r2SCAN+SOC run on Ga2Mo2C (P63/mmc), Pd atom occupying a Mo lattice site (PdMo), 1 out of 16 (remark: doubtful: it includes the strain energy of another functional's geometry) finished: substitution energy = 0.55 eV
HSE run on NiAs-type MgTe (P63/mmc), P substituting for Te, 1 in 24 (remark: doubtful: it includes the strain energy of another functional's geometry) finished: substitution energy = 2.04 eV